PBEsol gives the Σ7 (111) twist grain boundary in diamond-cubic Si (remark: not checked against measurements; may depend on the cell's size) a GBE (grain boundary energy) of 0.509 J/m².
r2SCAN gives the Σ3 (552)/(112)[1-10] asymmetric tilt grain boundary in bcc W (remark: this method missed its lab check) a grain boundary energy (γ_gb) of 2.444 J/m² and an excess volume divided by interface area, δV of 0.30 angstrom.
r2SCAN gives the Σ3 (22-1)/(001)[1-10] asymmetric tilt grain boundary in fluorite CoSi2 (remark: not checked against measurements; a lower structure may exist) a grain boundary energy (γ_gb) of 0.881 J/m² and an excess volume divided by interface area, δV of 0.11 angstrom.
r2SCAN predicts that the Σ13 (320)[001] symmetric tilt grain boundary in rock-salt ZrN (remark: not checked against measurements) has a grain boundary energy (γ_gb) of 2.019 J/m² and an excess volume divided by interface area, δV of 0.41 angstrom.
r2SCAN gives the (10-14) symmetric tilt grain boundary about the [1-210] axis in hcp Zr (remark: this method missed its lab check; may include another fault beside the boundary; may depend on the cell's size) a grain boundary energy (γ_gb) of 0.676 J/m² and an excess volume divided by interface area, δV of -0.02 angstrom.
r2SCAN predicts that the Σ65 (11 3 0)[001] symmetric tilt grain boundary in bcc Mo (remark: this method missed its lab check) has a grain boundary energy (γ_gb) of 2.139 J/m² and an excess volume divided by interface area, δV of 0.25 angstrom.
r2SCAN gives the asymmetric 33.6° grain boundary (-2 -13 5)/(-3 -3 2) (Σ33) in fcc Cu (remark: not checked against measurements) a grain boundary energy (γ_gb) of 1.09 J/m².
PBEsol predicts that the Σ85 (760)[001] symmetric tilt grain boundary in fcc Al (remark: the same calculation in r2SCAN missed its lab check; may depend on the cell's size) has a GBE (grain boundary energy) of 0.316 J/m².
RPBE predicts that the (214) twin boundary of C11b-MoSi2 (remark: not checked against measurements) has a GBE (grain boundary energy) of 1.916 J/m².
PBEsol predicts that the (320)[001] Σ13 symmetric tilt GB in CsCl-structured IrAl (remark: not checked against measurements) has a GBE (grain boundary energy) of 1.536 J/m².
PBEsol gives the Σ7 (321)[-111] symmetric tilt grain boundary in diamond-cubic C (remark: not checked against measurements) a GBE (grain boundary energy) of 3.986 J/m².
PBEsol gives the Σ37 (43-70)[0001] symmetric tilt grain boundary in hcp Ru (remark: the same calculation in r2SCAN missed its lab check; may depend on the cell's size) a GBE (grain boundary energy) of 1.461 J/m².
PBEsol predicts that the Σ19 (331)[1-10] symmetric tilt grain boundary in fluorite NiSi2 (remark: not checked against measurements) has a GBE (grain boundary energy) of 0.634 J/m².
r2SCAN gives the asymmetric 38.8° grain boundary (-8 -11 10)/(16 -5 -2) (Σ95) in L12 Al3Sc (remark: not checked against measurements) a grain boundary energy (γ_gb) of 1.17 J/m².
PBEsol predicts that the symmetrical Σ3 (111) tilt boundary about [1-10] in fcc iridium (remark: the same calculation in r2SCAN missed its lab check; sensitive to the k-points) has a GBE (grain boundary energy) of 0.211 J/m².
r2SCAN gives the Σ13 (510)[001] symmetric tilt grain boundary in diamond-cubic Ge (remark: not checked against measurements; may depend on the cell's size) a GBE (grain boundary energy) of 0.614 J/m² and a V_exc/A of 0.18 angstrom.
r2SCAN gives the (221)[1-10] symmetric tilt grain boundary in rutile TiO2 (remark: not checked against measurements; may depend on the cell's size) a GBE (grain boundary energy) of 1.045 J/m² and a V_exc/A of 1.00 angstrom.
r2SCAN gives the Σ31 (651)[-111] symmetric tilt grain boundary in CsCl-type RuAl (remark: not checked against measurements) a GBE (grain boundary energy) of 1.578 J/m² and a V_exc/A of 0.26 angstrom.
RPBE predicts that the asymmetric 48.6° grain boundary (2 -5 0)/(-14 -1 8) (Σ87) in CsCl-type NiAl (remark: not checked against measurements) has a grain boundary energy (γ_gb) of 1.18 J/m².
PBEsol predicts that the (114)[1-10] Σ9 symmetric tilt grain boundary in fcc silver (remark: the same calculation in r2SCAN missed its lab check; a lower structure may exist; may depend on the cell's size) has a GBE (grain boundary energy) of 0.430 J/m².
r2SCAN predicts that the symmetric tilt grain boundary (221)[1-10] of C11b-type WSi2 (remark: not checked against measurements) has a grain boundary energy (γ_gb) of 1.883 J/m² and an excess volume divided by interface area, δV of 0.21 angstrom.
RPBE gives the Σ3 (55-1)/(117)[1-10] asymmetric tilt grain boundary in CsCl-type RhAl (remark: not checked against measurements) a GBE (grain boundary energy) of 1.198 J/m².
RPBE predicts that the Σ83 (119)[1-10] symmetric tilt grain boundary in rock-salt TiN (remark: not checked against measurements) has a GBE (grain boundary energy) of 1.794 J/m².
RPBE gives the Σ3 (441)/(225) [1-10] asymmetric tilt GB in bcc Ta (remark: the same calculation in r2SCAN missed its lab check; a lower structure may exist; may depend on the cell's size) a GBE (grain boundary energy) of 1.112 J/m².
RPBE gives the (30-34) symmetric tilt boundary about the [1-210] axis in hexagonal close-packed Ti (remark: the same calculation in r2SCAN missed its lab check) a GBE (grain boundary energy) of 0.620 J/m².
PBEsol predicts that the (021) twin in C54 TiSi2 (a shortest, c longest) (remark: not checked against measurements) has a GBE (grain boundary energy) of 1.407 J/m².
r2SCAN predicts that the twin boundary in NiSi (MnP-type, twin plane (212)) (remark: not checked against measurements) has a grain boundary energy (γ_gb) of 1.062 J/m² and an excess volume divided by interface area, δV of 0.22 angstrom.
PBEsol predicts that the (310) twin plane in monoclinic HfO2 (remark: not checked against measurements; a lower structure may exist) has a GBE (grain boundary energy) of 1.666 J/m².
r2SCAN gives the Σ37 (43-70) twin boundary in WC-type TaN (remark: not checked against measurements) a GBE (grain boundary energy) of 2.202 J/m² and a V_exc/A of 0.18 angstrom.
PBEsol gives the Σ5 (001) twist grain boundary in fcc Au (remark: the same calculation in r2SCAN missed its lab check) a GBE (grain boundary energy) of 0.422 J/m².
r2SCAN gives the β-Sn (413) twin boundary (remark: this method missed its lab check; r2SCAN puts another bulk phase lower; a lower structure may exist; may depend on the cell's size; sensitive to the k-points) a GBE (grain boundary energy) of 0.195 J/m² and a V_exc/A of 0.16 angstrom.
PBEsol predicts that the (-121) twin boundary in monoclinic ZrO2 (remark: not checked against measurements; a lower structure may exist) has a GBE (grain boundary energy) of 1.486 J/m².